Formula & Symmetry & Case & Functional & Remark & Magnetization M [μB/atom] \\
\hline
Co$_3$Te$_4$ & Fd$\bar{3}$m, cubic & - & r²SCAN & doubtful & 0.14 \\
TiVO4 & I41md & +0.75% biaxial strain in the (001) plane & GGA-PBEsol & - & 0.17 \\